DFT results

[r2SCAN meta-GGA] Cs2BaSn2S4 (C2/m): atomic volume = 34 Å³/atom
[DFT-LDA] orthorhombic Ag₅Cu₄ (Fmm2, No. 42), (010)-oriented surface, film 11.8 angstroms in thickness (remark: doubtful: it includes the strain energy of another functional's geometry): surface energy = 1.6 J m-2
[HSEsol] orthorhombic Mn₂Fe₄GeGa (Amm2, No. 38): net magnetic moment μ = 2.1 μ_B/atom
[r2SCAN meta-GGA] hexagonal Mg₃RhPd₂Ga₃ (P6̄2m, No. 189), In-for-Mg substitution, site fraction 1/9: energy of substitution = 0.4 eV
[rVV10] triclinic ordered PtSe₁.₂Te₀.₈ (P1̄, No. 2): density of states within about 0.4 eV of the Fermi energy = 0.355 states/eV per atom
[PET-OMat-S (machine-learned potential)] Sc3Co2Pd (P4/mmm), neutral Sc-on-Co antisite, 24-atom cell, from the pure elements: formation energy E_f = 2.1 eV
[r2SCAN meta-GGA] tetragonal B₄P₂AsSb (P4̄m2, No. 115), neutral B on the P site, 32-site supercell, all Δμ = 0 relative to the elemental phases: formation energy E_f = 2.9 eV
[SevenNet-0 (machine-learned potential)] Ti3CrN4 (Pmmm), Mn substituting for Ti (site 2 of 2), 1 in 12: energy of substitution = 2.8 eV
[DFT (PBEsol)] orthorhombic Sc₃Pt₂Al (Immm, No. 71), (100)-oriented surface, film 3.5 angstroms in thickness: surface energy = 1.5 J m-2
[r2SCAN meta-GGA] monoclinic MoInO₄ (C2/c, No. 15): atomic volume = 12 Å³/atom
[MS1] triclinic Cu₂ZnSnSSe₃ (P1, No. 1), In-for-Sn substitution, site fraction 1/4 (remark: doubtful: it includes the strain energy of another functional's geometry): energy of substitution = -0.4 eV
[SOGGA] trigonal Y₃Ni₂AuIn₃ (P31m, No. 157): density of states within about 0.4 eV of the Fermi energy = 0.621 states/eV per atom
[PBEsol+DMFT] skutterudite BaFe₄Sb₁₂, neutral Sb on the Fe site, 34-atom supercell: largest long-lived d-shell local moment in the paramagnetic state = 0.232 Bohr magnetons, largest equal-time local magnetic moment of any d shell = 1.658 Bohr magnetons
[HSE06 hybrid DFT] monoclinic ordered CdS₀.₂Se₀.₂Te₀.₆ (Cm, No. 8), (010)-oriented surface, film 6.7 angstroms in thickness: valence band maximum below the vacuum level = 6.0 eV
[BEEF-vdW] monoclinic WMoVSe₆ (Cm, No. 8): calculated energy band gap = 0.0 eV
[rVV10] monoclinic HfNbSn₂S₈ (Pm, No. 6), 2D sheet, 1-layer-thick film: WF = 5.9 eV